* α-FeSi2/Si(110) interface, with Mg segregation: r2SCAN interface energy 1.06 J/m²